DFT results

With LAK, we obtain for TaNbMoSi6 (P2221, no. 17) (P2221 order with 100% unlike pairs) (remark: doubtful: it includes the strain energy of another functional's geometry) a total energy with respect to the P2-ordered phase of 0.826 meV atom⁻¹.

With revPBE, we obtain for SnHfSiO6 (P2221, no. 17) (P2221 order with 0% unlike pairs) a total energy with respect to the P2-ordered phase of 5.802 meV atom⁻¹.